- intermetallic Sr4Al5 (P6_3/mmc): r2SCAN unscreened free-electron (Drude) plasma energy 2.34 eV, smallest eigenvalue of the unscreened plasma frequency tensor 2.26 eV, lowest plasmon energy 11.12 eV, plasmonic figure of merit −ε′/ε″ at 633 nm 0.02, solar absorptivity of the opaque material 45 %, T_lum (film thickness 10 nm) 26 %
- strontium rhodium antimonide (SrRhSb2) (Cmcm): r²SCAN+rVV10 unscreened free-electron (Drude) plasma energy 3.67 eV, smallest eigenvalue of the unscreened plasma frequency tensor 2.41 eV, lowest plasmon energy 14.02 eV, plasmonic figure of merit −ε′/ε″ at 633 nm 0.04, solar absorptivity of the opaque material 46 %, T_lum (film thickness 10 nm) 34 %
- intermetallic LaIrAl3 (I4mm): r2SCAN unscreened free-electron (Drude) plasma energy 4.65 eV, smallest eigenvalue of the unscreened plasma frequency tensor 3.66 eV, lowest plasmon energy 14.64 eV, plasmonic figure of merit −ε′/ε″ at 633 nm 0.31, solar absorptivity of the opaque material 38 %, T_lum (film thickness 10 nm) 30 %
- intermetallic ScAgIn2 (P4/mmm): r2SCAN unscreened free-electron (Drude) plasma energy 5.75 eV, smallest eigenvalue of the unscreened plasma frequency tensor 5.48 eV, lowest plasmon energy 11.80 eV, plasmonic figure of merit −ε′/ε″ at 633 nm 0.13, solar absorptivity of the opaque material 39 %, T_lum (film thickness 10 nm) 24 %
- intermetallic Ca2Pd2Au (C2/c): r2SCAN unscreened free-electron (Drude) plasma energy 3.88 eV, smallest eigenvalue of the unscreened plasma frequency tensor 3.68 eV, lowest plasmon energy 8.16 eV, plasmonic figure of merit −ε′/ε″ at 633 nm 0.29, solar absorptivity of the opaque material 44 %, T_lum (film thickness 10 nm) 36 %
- Ge2Ni8Si (Immm): r2SCAN unscreened free-electron (Drude) plasma energy 3.77 eV, smallest eigenvalue of the unscreened plasma frequency tensor 3.00 eV, lowest plasmon energy 18.69 eV, plasmonic figure of merit −ε′/ε″ at 633 nm 0.61, solar absorptivity of the opaque material 37 %, T_lum (film thickness 10 nm) 31 %
- magnesium scandium niobium nitride (MgSc2NbN4) (P2/m): r2SCAN unscreened free-electron (Drude) plasma energy 4.44 eV, smallest eigenvalue of the unscreened plasma frequency tensor 3.89 eV, lowest plasmon energy 1.78 eV, above-plasmon transparency window width 0.59 eV, solar absorptivity of the opaque material 58 %, T_lum (film thickness 10 nm) 77 %
- Sr2Pd2Pt (Immm): r2SCAN unscreened free-electron (Drude) plasma energy 3.01 eV, smallest eigenvalue of the unscreened plasma frequency tensor 2.33 eV, lowest plasmon energy 6.87 eV, solar absorptivity of the opaque material 51 %, T_lum (film thickness 10 nm) 35 %, spectral width of the indefinite-permittivity range 0.00 eV
- intermetallic Pt2AuZn5 (I4/mmm): r2SCAN unscreened free-electron (Drude) plasma energy 7.66 eV, smallest eigenvalue of the unscreened plasma frequency tensor 6.87 eV, lowest plasmon energy 12.56 eV, plasmonic figure of merit −ε′/ε″ at 633 nm 1.9, solar absorptivity of the opaque material 23 %, T_lum (film thickness 10 nm) 39 %
- scandium copper antimonide (Sc2CuSb) (Amm2): r2SCAN unscreened free-electron (Drude) plasma energy 3.05 eV, smallest eigenvalue of the unscreened plasma frequency tensor 2.53 eV, lowest plasmon energy 14.68 eV, solar absorptivity of the opaque material 54 %, T_lum (film thickness 10 nm) 30 %, spectral width of the indefinite-permittivity range 0.00 eV
- LaMn2Ni3 (P6/mmm): r2SCAN unscreened free-electron (Drude) plasma energy 4.17 eV, smallest eigenvalue of the unscreened plasma frequency tensor 3.70 eV, lowest plasmon energy 9.81 eV, plasmonic figure of merit −ε′/ε″ at 633 nm 0.14, solar absorptivity of the opaque material 41 %, T_lum (film thickness 10 nm) 24 %
- intermetallic Hf3Ru2Cu (P4/mmm): r2SCAN unscreened free-electron (Drude) plasma energy 4.07 eV, smallest eigenvalue of the unscreened plasma frequency tensor 3.46 eV, lowest plasmon energy 13.02 eV, solar absorptivity of the opaque material 46 %, T_lum (film thickness 10 nm) 24 %, spectral width of the indefinite-permittivity range 0.00 eV
- Sr2In3Sn2 (C2/m): r2SCAN unscreened free-electron (Drude) plasma energy 3.74 eV, smallest eigenvalue of the unscreened plasma frequency tensor 2.19 eV, lowest plasmon energy 11.26 eV, solar absorptivity of the opaque material 39 %, T_lum (film thickness 10 nm) 18 %, spectral width of the indefinite-permittivity range 0.00 eV
- calcium iridium aluminum silicide (Ca2Ir3AlSi4) (P-4m2): r2SCAN unscreened free-electron (Drude) plasma energy 4.50 eV, smallest eigenvalue of the unscreened plasma frequency tensor 2.87 eV, lowest plasmon energy 18.02 eV, plasmonic figure of merit −ε′/ε″ at 633 nm 0.73, solar absorptivity of the opaque material 37 %, T_lum (film thickness 10 nm) 39 %
- intermetallic Sc4PdAg (F-43m): r2SCAN unscreened free-electron (Drude) plasma energy 1.49 eV, lowest plasmon energy 11.65 eV, plasmonic figure of merit −ε′/ε″ at 633 nm 0.02, solar absorptivity of the opaque material 45 %, T_lum (film thickness 10 nm) 25 %, ⟨ε_2^inter⟩ (800–2500 nm) 31
- Pt6Cu5B (Immm): r2SCAN unscreened free-electron (Drude) plasma energy 5.18 eV, smallest eigenvalue of the unscreened plasma frequency tensor 4.75 eV, plasmonic figure of merit −ε′/ε″ at 633 nm 0.22, solar absorptivity of the opaque material 34 %, T_lum (film thickness 10 nm) 21 %, spectral width of the indefinite-permittivity range 0.00 eV